First-principles data

| compound | system | theory | remark | result |
|---|---|---|---|---|
| isolated neutral Kr–Mo diatomic system | b = 0 trajectory on the lowest electronic state found, as a function of relative translational energy | scalar-relativistic MP2 | not checked against measurements | distance of closest approach at 1 eV 2.414 Å; distance of closest approach at 10 eV 1.750 Å; distance of closest approach at 30 eV 1.466 Å; distance of closest approach at 100 eV 1.159 Å; distance of closest approach at 300 eV 0.900 Å; distance of closest approach at 1000 eV 0.640 Å |
| isolated neutral Li–Cl diatomic system | b = 0 trajectory on the lowest electronic state found, as a function of relative translational energy | scalar-relativistic ωB97M-V | not checked against measurements | distance of closest approach at 1 eV 1.343 Å; distance of closest approach at 3 eV 1.280 Å; distance of closest approach at 10 eV 1.130 Å; distance of closest approach at 30 eV 0.891 Å; distance of closest approach at 100 eV 0.594 Å; distance of closest approach at 300 eV 0.4033 Å |
| isolated neutral In–Lu diatomic system | b = 0 trajectory on the lowest electronic state found, as a function of relative translational energy | scalar-relativistic ωB97M-V | not checked against measurements | distance of closest approach at 1000 eV 0.728 Å; distance of closest approach at 3000 eV 0.536 Å |
| isolated neutral Sn–Xe diatomic system | b = 0 trajectory on the lowest electronic state found, as a function of relative translational energy | scalar-relativistic PBE0 | not checked against measurements | distance of closest approach at 1 eV 2.537 Å; distance of closest approach at 3 eV 2.275 Å; distance of closest approach at 10 eV 1.949 Å; distance of closest approach at 30 eV 1.632 Å; distance of closest approach at 100 eV 1.288 Å; distance of closest approach at 300 eV 1.013 Å |
| an isolated pair of neutral Ti and Tc atoms | lowest electronic state found, head-on collision, by centre-of-mass energy | scalar-relativistic MP2 | not checked against measurements; far from CCSD(T), as second order isn't enough | distance of closest approach at 30 eV 1.188 Å |
| isolated neutral S–Ru diatomic system | b = 0 trajectory on the lowest electronic state found, as a function of relative translational energy | scalar-relativistic ωB97M-V | not checked against measurements | distance of closest approach at 1000 eV 0.544 Å; distance of closest approach at 3000 eV 0.3721 Å |
| isolated neutral Ge–Re diatomic system | b = 0 trajectory on the lowest electronic state found, as a function of relative translational energy | scalar-relativistic r²SCAN | not checked against measurements; lacks spin-orbit coupling, which matters here | distance of closest approach at 1 eV 1.794 Å; distance of closest approach at 3 eV 1.728 Å; distance of closest approach at 10 eV 1.590 Å; distance of closest approach at 30 eV 1.389 Å; distance of closest approach at 100 eV 1.127 Å |
| isolated neutral Al–Sb diatomic system | b = 0 trajectory on the lowest electronic state found, as a function of relative translational energy | scalar-relativistic CCSD(T) | not checked against measurements; the basis may hold a barely bound electron too tightly | distance of closest approach at 3000 eV 0.3649 Å |
| an isolated pair of neutral Si and La atoms | lowest electronic state found, head-on collision, by centre-of-mass energy | scalar-relativistic MP2 | not checked against measurements | distance of closest approach at 100 eV 1.113 Å; distance of closest approach at 300 eV 0.813 Å |
| isolated neutral Ta–Bi diatomic system | b = 0 trajectory on the lowest electronic state found, as a function of relative translational energy | scalar-relativistic PBE0 | not checked against measurements; lacks spin-orbit coupling, which matters here | distance of closest approach at 1 eV 2.078 Å; distance of closest approach at 3 eV 1.997 Å; distance of closest approach at 10 eV 1.826 Å; distance of closest approach at 30 eV 1.592 Å; distance of closest approach at 100 eV 1.300 Å |
| isolated neutral Sc–Ru diatomic system | b = 0 trajectory on the lowest electronic state found, as a function of relative translational energy | scalar-relativistic Hartree-Fock | not checked against measurements | distance of closest approach at 3000 eV 0.4003 Å |
| isolated neutral K–Te diatomic system | b = 0 trajectory on the lowest electronic state found, as a function of relative translational energy | scalar-relativistic LDA | not checked against measurements | distance of closest approach at 1000 eV 0.601 Å; distance of closest approach at 3000 eV 0.4083 Å |
| an isolated pair of neutral B and Rb atoms | lowest electronic state found, head-on collision, by centre-of-mass energy | scalar-relativistic r²SCAN | not checked against measurements | distance of closest approach at 1 eV 1.883 Å; distance of closest approach at 3 eV 1.673 Å; distance of closest approach at 10 eV 1.363 Å; distance of closest approach at 30 eV 1.094 Å; distance of closest approach at 100 eV 0.817 Å; distance of closest approach at 300 eV 0.571 Å |
| isolated neutral Ca–Hg diatomic system | b = 0 trajectory on the lowest electronic state found, as a function of relative translational energy | scalar-relativistic ωB97M-V | not checked against measurements | distance of closest approach at 1 eV 2.561 Å; distance of closest approach at 3 eV 2.216 Å; distance of closest approach at 10 eV 1.799 Å; distance of closest approach at 30 eV 1.455 Å; distance of closest approach at 100 eV 1.131 Å; distance of closest approach at 300 eV 0.875 Å |
| isolated neutral C–Au diatomic system | b = 0 trajectory on the lowest electronic state found, as a function of relative translational energy | scalar-relativistic r²SCAN | not checked against measurements | distance of closest approach at 1 eV 1.422 Å; distance of closest approach at 3 eV 1.366 Å; distance of closest approach at 10 eV 1.243 Å; distance of closest approach at 30 eV 1.073 Å; distance of closest approach at 100 eV 0.855 Å; distance of closest approach at 300 eV 0.658 Å |
| Ru + Ru system (two neutral atoms in free space) | b = 0 trajectory on the lowest electronic state found, as a function of relative translational energy | scalar-relativistic LDA | not checked against measurements | distance of closest approach at 1 eV 1.572 Å; distance of closest approach at 3 eV 1.537 Å; distance of closest approach at 10 eV 1.449 Å; distance of closest approach at 30 eV 1.312 Å; distance of closest approach at 100 eV 1.109 Å; distance of closest approach at 300 eV 0.904 Å |
| isolated neutral As–Hf diatomic system | b = 0 trajectory on the lowest electronic state found, as a function of relative translational energy | scalar-relativistic Hartree-Fock | not checked against measurements | distance of closest approach at 300 eV 0.897 Å; distance of closest approach at 1000 eV 0.666 Å; distance of closest approach at 3000 eV 0.490 Å |
| isolated neutral Cu–Hg diatomic system | b = 0 trajectory on the lowest electronic state found, as a function of relative translational energy | scalar-relativistic Hartree-Fock | not checked against measurements | distance of closest approach at 1000 eV 0.666 Å; distance of closest approach at 3000 eV 0.4905 Å |
| isolated neutral As–Kr diatomic system | b = 0 trajectory on the lowest electronic state found, as a function of relative translational energy | scalar-relativistic CCSD(T) | not checked against measurements | distance of closest approach at 1000 eV 0.613 Å |
| isolated neutral Ir–Tl diatomic system | b = 0 trajectory on the lowest electronic state found, as a function of relative translational energy | scalar-relativistic PBE0 | not checked against measurements; lacks spin-orbit coupling, which matters here | distance of closest approach at 1 eV 2.046 Å; distance of closest approach at 3 eV 1.956 Å; distance of closest approach at 10 eV 1.788 Å; distance of closest approach at 30 eV 1.563 Å; distance of closest approach at 100 eV 1.292 Å |
| isolated neutral Sc–Kr diatomic system | b = 0 trajectory on the lowest electronic state found, as a function of relative translational energy | scalar-relativistic ωB97M-V | not checked against measurements | distance of closest approach at 1 eV 2.413 Å; distance of closest approach at 3 eV 2.072 Å; distance of closest approach at 10 eV 1.727 Å; distance of closest approach at 30 eV 1.414 Å; distance of closest approach at 100 eV 1.080 Å; distance of closest approach at 300 eV 0.809 Å |
| isolated neutral Tc–Ag diatomic system | b = 0 trajectory on the lowest electronic state found, as a function of relative translational energy | scalar-relativistic LDA | not checked against measurements | distance of closest approach at 1 eV 1.936 Å; distance of closest approach at 3 eV 1.839 Å; distance of closest approach at 10 eV 1.650 Å; distance of closest approach at 30 eV 1.418 Å; distance of closest approach at 100 eV 1.152 Å; distance of closest approach at 300 eV 0.919 Å |
| isolated neutral Se–Lu diatomic system | b = 0 trajectory on the lowest electronic state found, as a function of relative translational energy | scalar-relativistic r²SCAN | not checked against measurements | distance of closest approach at 1000 eV 0.669 Å; distance of closest approach at 3000 eV 0.4923 Å |
| an isolated pair of neutral Cu and Cd atoms | lowest electronic state found, head-on collision, by centre-of-mass energy | scalar-relativistic r²SCAN | not checked against measurements | distance of closest approach at 1 eV 1.942 Å; distance of closest approach at 3 eV 1.805 Å; distance of closest approach at 10 eV 1.590 Å; distance of closest approach at 30 eV 1.361 Å; distance of closest approach at 100 eV 1.098 Å; distance of closest approach at 300 eV 0.852 Å |